Calculated properties

| formula | space group | case | functional | calculated minimum vertical band gap [eV] | experiment |
|---|---|---|---|---|---|
| Ba2HgO3 | R-3m | - | DSH | 4.633 | - |
| Ga2AlAs3 | C222 | - | HSE06 | 1.782 | - |
| wurtzite cadmium(II) selenide | P63mc | +1.6% biaxial strain in the (11-20) plane, other dimensions held | B3PW91 | 1.530 | unstrained CdSe (hexagonal, P63mc): band gap 1.74 eV |
| BBaN3Sr2 | P4/mmm | - | HSE06 | 0.793 | - |
| Cd4SSe3 | R3m | - | GW (G0W0@r2SCAN) | 1.566 | - |
| ordered Mg0.25Cd0.25Zn0.5O | I-4m2 | +1% biaxial strain in the (001) plane | r2SCAN+D3(BJ) | 2.674 | - |
| C9Ge7 | P3m1 | - | HSE06 | 0.243 | - |
| ordered Sc0.5Ga0.5N | R-3m | +0.8% uniaxial strain along [11-20] | GW (G0W0@HSE06) | 4.347 | - |